Computed values

Calculations on FrRbTeF6 (P3) with r²SCAN yield an electric field gradient Vzz at Te of -21.8 ×10²¹ V/m² and an EFG asymmetry parameter η at the Te site of 0.00.